## protolytic elimination of HF from NbF$_5$ + CH$_3$OH to form Nb(CH$_3$O)F$_4$ in the gas phase
transition-state theory with Eckart tunneling on ωB97M-V//ωB97X-D3(BJ) results
remark: this method missed its lab check on rates
log10 P$_{rxn}$ (per collision, T = 100 °C, high-pressure limit): -4.6
log10 P$_{rxn}$ (per collision, T = 200 °C, high-pressure limit): -4.6
log10 P$_{rxn}$ (per collision, T = 300 °C, high-pressure limit): -4.6
log10 P$_{rxn}$ (per collision, T = 400 °C, high-pressure limit): -4.6

## gas-phase dissociative electron attachment e⁻ + Zr(OMe)4(NH3) → Zr(OMe)4⁻ + NH3
PBE0-D3(BJ)//ωB97X-D3(BJ) results
remark: not checked against measurements
0 K thermochemical limit for the reaction: 0.99 eV

## amorphous Si2N2O with 1.7 NH2, 3.4 OH and 3.4 NH per nm², C atom (in C5HF6O2, which has no bond to the surface; bonded to O and 2 C; one of 2 alike) of reacted hexafluoroacetylacetone (enol) (split into C5HF6O2 (with no bond to the surface) and H (on N)), coverage 0.85 per nm²
HSE06 ΔSCF on r2SCAN+rVV10 geometries results
remark: not checked against measurements; one small patch, and a learned potential made the glass; the surface is metastable, as it has a lower form; other products may be lower
C 1s BE shift from the C site in an isolated Hhfac molecule coordinated to O and 2 C (adjacent non-hydrogen atoms at 1.31, 1.36 and 1.52 Å): -2.56 eV

## Ge_Ga substitutional defect near the amorphous SiO$_2$–amorphous InGaZnO$_4$ interface, model 2, at a depth of 4.1 Å in amorphous InGaZnO$_4$ from interface 1
HISS results
remark: one site in one model; shallow levels aren't counted
stable defect charge from VBM to CBM of amorphous InGaZnO$_4$: 1 e

## Hf(OEt)4 adsorbed on α-cristobalite SiO2(101) with 4.9 single silanols per nm², molecularly adsorbed at 0.61 per nm²
r2SCAN+rVV10 results
remark: this method missed its lab check; counts from the monomer, though the vapour can be largely dimers; at best metastable, as a reacted form is lower in r2SCAN+rVV10
binding energy to the surface (negative if bound): -1.55 eV

## amorphous HfO$_2$ with 6.7 OH per 100 Å² of surface, reaction Hf(NMe2)4 → HfC8H24N4(H)* (in which the surface's O-H bond parts, with what it took from the surface in brackets; Hf(NMe2)4 = tetrakis(dimethylamido)hafnium) at a full inhibitor layer of methanethiol (bound by MeSH + OH* → CH3S* + H2O; 3.3 per nm²), 1.19 nm² surface unit cell, gas-phase pressure of 10 Pa
transition-state theory on HSE06-D3(BJ)//r2SCAN+rVV10 results
remark: not checked against measurements; from a constrained structure, not a true saddle; one patch of a glass that a learned potential made; the product can fall back, so it assumes a further step that takes 1 s; with estimated vibrations
log10 of the net turnover frequency in s⁻¹ at 150 °C, neglecting competing reactions: -1.2
log10 of the net turnover frequency in s⁻¹ at 250 °C, neglecting competing reactions: -5.0
log10 of the net turnover frequency in s⁻¹ at 350 °C, neglecting competing reactions: -7.5

## F_O in amorphous In-Ga-Zn-O (In:Ga:Zn = 10:1:1), E$_F$ = E$_{CBM}$, chemical potentials from ½F$_2$ and ½O$_2$, O site with bonds of 1.97 Å to Zn, 2.13 and 2.21 Å to In and 2.15 Å to Ga before substitution
HSE06 (relaxed in HSE06) results
remark: a learned potential made the glass; not checked against measurements; one site in one model
energy of formation for charge state +1: -1.62 eV

## monoclinic ZrO$_2$, space group P21/c, with Al on 12.5% and Nb on 12.5% of cation sites, zero stress, one Zr$_{24}$Al$_4$Nb$_4$O$_{64}$ special quasirandom structure (SQS)
r2SCAN results
remark: not checked against measurements
short lattice constant of the pseudocubic cell: 5.086 angstrom
middle pseudocubic lattice parameter: 5.101 angstrom
pseudocubic long-axis length: 5.337 angstrom

## the aqueous half-reaction [SnF(OH)3(H2O)2] + 2 H⁺ + 2 e⁻ ⇌ [SnF(OH)(H2O)2] + 2 H2O
r2SCAN-D4/SMD//B3LYP-D4 with no outer waters results
remark: the same calculation in ωB97M-V/SMD missed its lab check; the method's mean absolute error on like measurements is 0.26 V
standard electrode potential relative to the standard hydrogen electrode (SHE): 0.20 V

## sublimation Ga2(C4H7O3)2(Me)4(s) → Ga2(C4H7O3)2(Me)4(g) (C4H7O3 has SMILES COC(=O)C(C)[O-]), molecular solid, P21/c, 2 f.u. per primitive cell
r2SCAN+rVV10//rev-vdW-DF2 results
remark: the same calculation in rev-vdW-DF2 missed its lab check on differences between like compounds
static energy of sublimation ΔE$_{sub}$, phonons and molecular vibrations excluded: 150.2 kJ mol⁻¹
enthalpy of sublimation at 298 K: 143.5 kJ mol⁻¹

## one Bi atom on free-standing monolayer 1H-MoS2 with two S vacancies, one in each face and as close as they can be
HSE06+rVV10 on r2SCAN+rVV10 geometries results
remark: the same calculation in r2SCAN+rVV10 missed its lab check
depth of the deepest binding site below the free-atom energy (positive if bound): 3.11 eV
energy at the top of the pass-through barrier, relative to the atom far from the sheet: 0.60 eV
energy at the most stable site relative to an adatom on the pristine sheet: -2.74 eV
energy relative to an adatom on the pristine sheet at the transition state for passing through: 0.97 eV

## a 6-atom Ru cluster on Ti(0001), unreacted with the surface
r2SCAN+rVV10 results
remark: this method missed its lab check; the slab's magnetism may be an artefact
energy of the heaped or upright form less the flat-lying form: 7.92 eV